DFT results

At the ωB97M-V//r²SCAN+rVV10 level, HexSH adsorbed on amorphous SiO2 with 4.1 Si-CH3 per nm² (coverage 0.69 per nm², intact) (remark: not checked against measurements; one small patch, and a learned potential made the glass) shows an adsorption energy (negative if bound) of -0.74 eV.

At the r²SCAN+rVV10 level, O3 adsorbed on amine-functionalized monoclinic HfO2(001) with bridging NH2 and bridging OH at 3.8 and 3.8 per nm², respectively (coverage 0.95 per nm², intact) (remark: not checked against measurements; the surface is metastable, as it has a lower form; at best metastable, as a reacted form is lower in r2SCAN+rVV10; a bond of the surface opens) shows an adsorption energy (negative if bound) of -1.24 eV.

At the ωB97M-V//r²SCAN+rVV10 level, benzene adsorbed on bare α-Al2O3(0001) (coverage 0.73 per nm², intact) shows an adsorption energy (negative if bound) of -1.05 eV.

According to RPA+rSE@PBEsol//r²SCAN+rVV10, AlCl3 on Si(111) terminated by one Cl atom per surface Si atom (coverage 0.87 per nm², intact) (remark: not checked against measurements; counts from the monomer, though the vapour can be largely dimers) has an adsorption energy (negative if bound) of -0.35 eV.